Calculated properties

Q: What does MACE-MPA-0 (machine-learned potential) give for Sn₃CuBa (I4mm, No. 107)?
A: The formation energy is -0.4 eV per atom.

Q: What does PBEsol0 give for ZrMgN₂ (R-3m, No. 166)?
A: The calculated smallest direct gap is 3.815 eV.

Task: estimate the AM05 result for MnTi₃ (Immm, No. 71) (remark: doubtful: it includes the strain energy of another functional's geometry).
Answer: formation energy -0.2 eV per atom

Task: estimate the HISS result for SrHfPt2 (P4/mmm).
Answer: bulk modulus 98 GPa

Q: What does PET-MAD-S 1.6+D3(BJ) (machine-learned potential) give for Al2PAs (P-4m2) (at 2 GPa)?
A: The mean lattice thermal conductivity at 300 K is 71.77 W/(m K), the lattice thermal conductivity across the c axis at 300 K is 76.00 W/(m K), the lattice thermal conductivity along the c axis at 300 K is 63.32 W/(m K) and the mean lattice thermal conductivity at 300 K with a single isotope of each element is 71.77 W/(m K).

Q: What does r²SCAN+D3(BJ) give for Li₂H₄O₂BrI (Pmm2, No. 25) (uniaxially strained by +0.5% along [001])?
A: The energy relative to the unstrained cell is 0.036 meV/atom and the uniaxial stress, positive in tension is 0.169 GPa.

Task: estimate the r²SCAN+D3(BJ) result for PdRb₂H₂ (I4/mmm, No. 139).
Answer: calculated band gap 1.4 eV

Q: What does DFT-PBEsol give for ordered Ba₀.₅Ca₀.₅MoN (P-4m2, No. 115)?
A: The formation energy is -0.3 eV per atom.